Task: estimate the HSE06 result for cubic Li3Bi [Fm-3m, #225].
Answer: theoretical Eg (direct) 1.727 eV

As measured, TiO2 (P42/mnm) has a smallest direct gap of 3.2 eV (rutile).
Q: What does r2SCANh give for rutile TiO2 [P42/mnm]?
A: The theoretical Eg (direct) is 3.020 eV.

Task: estimate the revPBE result for Li2TaVO6 [R3].
Answer: theoretical Eg (direct) 2.514 eV

Q: What does GW (G0W0@PBE) give for Al2PAs [P-4m2, #115] (+2.4% (001) biaxial strain)?
A: The theoretical Eg (direct) is 1.865 eV.

Task: estimate the HSE06 result for Sc3Al2BN6 [C2/m, #12].
Answer: theoretical Eg (direct) 1.187 eV

Task: estimate the GW (G0W0@PBEsol) result for SnSSe [P-3m1] (-2.4% biaxial strain in the (0001) plane, other dimensions held).
Answer: theoretical Eg (direct) 1.636 eV

Q: What does B3LYP give for Cd8S4Se3Te [P3m1]?
A: The theoretical Eg (direct) is 1.054 eV.

Task: estimate the HSE06@PBE result for MgGeO2 [P4mm, #99] (at p = 1.5 GPa).
Answer: theoretical Eg (direct) 2.472 eV

Task: estimate the HSE06@PBE result for NaP2BiSe6 [P21, #4] (remark: doubtful: the k-points may have missed a band edge, or a crossing of bands).
Answer: theoretical Eg (direct) 2.596 eV

Task: estimate the revPBE+D3(BJ) result for AgAlSSe [R3m, #160] (-1.5% (0001) biaxial strain) (remark: doubtful: the gap is so narrow that the bands may be crossed or inverted).
Answer: theoretical Eg (direct) 0.036 eV

Q: What does HSE06 give for Cd2AsI [R3m, #160] (keeping the Cd2AsBr lattice)?
A: The theoretical Eg (direct) is 0.687 eV.

Q: What does LDA give for GeSiN2O [Cc, #9] (+0.5% (100) biaxial strain)?
A: The theoretical Eg (direct) is 3.687 eV.